shorted metal-ferroelectric-metal structure of Pca2_1 HfO2(001) with N-terminated VN(111) as top and bottom electrodes, 8 cation planes thick, rock-salt VN strained to fit the film, abrupt single-domain model, polarization counted from cubic fluorite by PBEsol with a finer k-mesh on r2SCAN+rVV10 geometries (remark: the same calculation in HSE06 missed its lab check; an electrode reconstructed) => p-type SBH (polarization into the interface) 0.49 eV